HSEsol predicts that a sheet of MoSTe (two layers, turned 180°, S over Mo) (remark: doubtful) has an ionization potential of 3.6 eV. PBE gives BaAs$_{2}$ (P6/mmm) a formation energy of -0.8 eV/atom. PBE+D3(BJ) predicts that a sheet of BiSbS$_{3}$ (remark: doubtful) has an electron affinity of 5.2 eV. rev-vdW-DF2 predicts that Sn2Ge2SSeTe2 (Pm) (4/4 superlattice) (remark: doubtful: the gap is so narrow that the bands may be inverted) has a hole mass (harmonic mean over directions) of 0.229 m_e. PBE+D3(BJ) predicts that a sheet of SnSe$_{2}$ (parallel bilayer, Se-on-Sn stacking) has a theoretical smallest direct gap of 0.777 eV. PBE0@PBE gives a sheet of Sb$_{2}$Se$_{3}$ a theoretical smallest direct gap of 1.731 eV. PET-OMAD-S+D3(BJ) (machine-learned potential) predicts that a sheet of CdI$_{2}$ (double layer, interlayer rotation 180°, I over a subsurface I site) has a binding energy of the two layers of 0.351 J/m². PBE+D3(BJ) gives a sheet of PtSe$_{2}$ (parallel-stacked bilayer with Se directly above non-interfacial Se) a lattice constant a of 3.734 Å, a mean distance to the nearest neighbour of 2.518 Å, a height between the outermost atoms of 7.593 Å and a spacing of the two layers' centres of 4.970 Å. rev-vdW-DF2 gives a sheet of Bi$_{2}$S$_{3}$ (parallel bilayer, S-on-Bi stacking) an electron affinity of 5.5 eV. PET-OMat-S (machine-learned potential) gives NiSi$_{2}$ (Fm$\bar{3}$m) a formation energy of -0.4 eV/atom. When it is measured, the formation enthalpy is -20.7 kcal/mol (CaF2 type). r2SCAN predicts that S6 Se1 Sn4 Te1 (No. 5) (2/2 superlattice) has a mean distance from Se to its 2 nearest neighbours of 2.534 Å and a mean distance from Te to its 2 nearest neighbours of 2.741 Å. SevenNet-0 (machine-learned potential) gives Cu$_{4}$CoNiSn$_{2}$ (Amm2) (superlattice, 1/1 stacking) a formation energy of 0.0 eV/atom. LDA gives Mo$_{2}$AsPO (P2/m) (superlattice, 1/1 stacking) a formation energy of -0.6 eV/atom. PBE predicts that Pb2Si2CGe3 (Pmm2) has a volume of 24 Å³/atom. HSE06@PBE predicts that InAlN$_{2}$ (P3m1) has a theoretical band gap of 1.9 eV. Experimentally, Al0.5In0.5N (alloy, wurtzite, P63mc) has an optical gap of 2.56 eV (film, sputtered on sapphire, degenerate n-type 10^20-10^21 cm-3, Burstein-Moss shifted). optB88-vdW predicts that a sheet of SnBiSbTe$_{4}$ (remark: doubtful) has an electron affinity of 4.6 eV.